Simulation summary

crystal, symmetry, system, functional, remark, vacuum work function [eV]
AuCu₂NiSn₂, C2/m, "(100)-oriented surface, 19.5 Å slab", HSE03, -, 4.52
Y₈Zn₂In, C2/m, "(010)-oriented surface, 7.7 Å slab", optPBE-vdW, -, 3.40
ScTa2Ga4, I4/mmm, "(101) surface, 4.2 Å film", r2SCAN-L, -, 4.55
Sc₂AsTe, P6₃/mmc, "(11-20)-oriented surface, 7.8 Å slab", PBEsol, -, 3.91
NbVB, I4/mmm, "(001)-oriented surface, 6.5 Å slab", HSE06, -, 3.55
Ag3CuIn, Pnma, "(100) surface, 3.5 Å film", r2SCAN+D3(BJ)-ATM, -, 4.18
Hf2CN, P4/nmm, "(100) surface, 6.4 Å film", r2SCAN+SOC, -, 3.23
La₂Rh₂Au, P4/mbm, "(100)-oriented surface, 3.7 Å slab", PBEsol, -, 2.88
Ca₂Mn₂P₂N, C2/m, "(010)-oriented surface, 3.7 Å slab", HSE06, -, 3.70
TaWS₄, Pmmn, "2D slab, 1-layer slab", rev-vdW-DF2, -, 6.03
Pd₃Ag₂Sn, P2/m, "(001)-oriented surface, 13.9 Å slab", rev-vdW-DF2, -, 4.79
Ir₃Ni, P4/mmm, "(110)-oriented surface, 7.6 Å slab", r2SCAN, -, 5.48
IrCu, C2/m, "(100)-oriented surface, 17.1 Å slab", LDA, -, 5.55
Ti₂PdNi₂, P4/mbm, "(100)-oriented surface, 13.5 Å slab", r2SCAN, -, 3.99
alpha-ZrSi, Pnma, "(110) surface, 8.3 Å film", SG4, -, 3.85
Be₆NiZn, R-3m, "(11-20)-oriented surface, 3.7 Å slab", HSE06, -, 4.99
RhBi₄, P4/nbm, "(110)-oriented surface, 19.9 Å slab", PBEsol, -, 3.98
RhPt₄, R-3m, "(0001)-oriented surface, 11.2 Å slab", HSE06, -, 5.76
YCo₂Ge₂, P4/nmm, "(100)-oriented surface, 6.0 Å slab", r2SCAN+rVV10, -, 4.12
YRh2Ga2, -, "(100) film, about 8 Å thick (on the ordered crystal's own axes), with Ge for the outermost Ga", r2SCAN, -, 4.16
La₆AlTe₂, P-62m, "(10-10)-oriented surface, 22.4 Å slab", r2SCAN+D3(BJ)-ATM, -, 2.96
Ru₂Si, -, "(010) slab, slab thickness of about 8 Å", optB88-vdW, -, 4.83
Y2Ge5, Pmmn, "(100) surface, 7.8 Å film", r2SCAN, -, 3.65
RhAg₈, I4/mmm, "(100)-oriented surface, 8.5 Å slab", r2SCAN, doubtful, 4.12
HfZrAsP, R3m, "(11-20) surface, 7.3 Å film", N12, -, 3.60
NbIr₈, I4/mmm, "(110)-oriented surface, 5.8 Å slab", HSE06, -, 5.00
La₂Rh₂In₃, C2/m, "(100)-oriented surface, 4.7 Å slab", PBEsol, -, 2.73
WCo₄Al, P-3m1, "(10-10)-oriented surface, 8.0 Å slab", WC, doubtful, 4.31
Ni₅GeAs₂, Immm, "(001)-oriented surface, 16.8 Å slab", LDA, -, 4.99
MgPd2, Pnma, "(001) surface, 12.2 Å film", r2SCAN, -, 4.09
MgHf₄In₅, P4/mmm, "(101)-oriented surface, 6.1 Å slab", r2SCAN, -, 3.71
CuTeSe, P2₁3, "(001)-oriented surface, 12.6 Å slab", PBEsol, -, 4.80